First-principles data

Li₅NBr₂ (Immm) | B1WC | calculated widest gap in the density of states around EF 3.253 eV | calculated highest occupied to lowest unoccupied eigenvalue gap 3.253 eV